DFT results

fluorinated monoclinic HfO2(-111), with 18.3 F per nm², reaction Hf* + F* + Hacac(g) → Hf(acac)* + HF(g) at a top Hf atom (originally bonded to already come out onto the surface, 6.3 Å from its site, and has 6 F), in a rebuilt form of the surface, 1.31 nm² cell by HSE06-D3(BJ)//r2SCAN+rVV10 (remark: not checked against measurements; the surface has many rebuilt forms, and lower ones may exist; the surface is metastable, as it has a lower form) → ΔE of ligand uptake -1.07 eV
amorphous Al2O3 with 7.2 F per nm², reaction Al* + F* + Hhfac(g) → Al(hfac)* + HF(g) at a top Al atom (originally bonded to 2 O and 2 F), 1.11 nm² cell by RPBE//r2SCAN+rVV10 (remark: not checked against measurements; one patch of a glass that a learned potential made; the surface is metastable, as it has a lower form) → ΔE of ligand uptake 0.30 eV